Formula	System	Theory	Remark	Result
substitutional W on a Si site at the C54 TiSi2(001)/Si-terminated 3C-SiC(111) coincidence interface	Si site at 2.9 Å from the interface plane, coverage one atom per 0.59 nm², 3:7 matching of surface cells, rotation 10.7°, SiC strain 1.6% and 1%, lattice setting a ≤ b ≤ c	r2SCAN	not checked against measurements; an idealized interface, with no sites tried inside the SiC	solute binding energy relative to a substitutional site in bulk TiSi2, negative if bound -1.36 eV
Ru on the Ti site at the (113) twin boundary in C54 TiSi2	solute coverage of one atom per 0.72 nm², a < b < c setting	RPBE	not checked against measurements	energy change on moving the solute from a substitutional site in bulk TiSi2 to the most stable segregation site -1.01 eV
phosphorus substituted on a Ti site at the CSL interface between C54-type TiSi2(001) and N-terminated TiN(111)	Ti site at 1.5 Å from the interface plane, coverage one atom per 1.38 nm², 7:19 matching of surface cells, rotation 4.2°, TiN strain -3.1% and -3.6%, lattice setting a ≤ b ≤ c	r2SCAN	not checked against measurements; an idealized interface, with no sites tried inside the TiN; the solute relaxes over 1 Å off that site	solute binding energy relative to a substitutional site in bulk TiSi2, negative if bound -1.88 eV